Computed values

When AgTlSiSe4 [I-4] is calculated with DFT (PBEsol), the calculated band gap is 0.32 eV.